First-principles data

Task: estimate the r2SCAN result for orthorhombic Si<sub>3</sub>C<sub>2</sub>Ge (space group C222) (at 6 GPa).
Answer: mean atomic volume 12.8 Å3/atom

Q: What does HSE06 give for monoclinic AgGaSe<sub>2</sub>O<sub>8</sub> (space group C2/m)?
A: The calculated minimum direct energy gap is 3.400 eV.

Q: What does PET-OMat-S (machine-learned potential) give for Mn4Al3 (space group I4/mmm) (remark: without LO-TO splitting)?
A: The highest phonon wavenumber at q = 0 (without LO–TO splitting) is 401 cm⁻¹.

Q: What does PBEsol give for tetragonal ScTi<sub>2</sub>Mn<sub>3</sub> (space group P4/mmm)?
A: The E<sub>f</sub> is -0.13 eV/atom.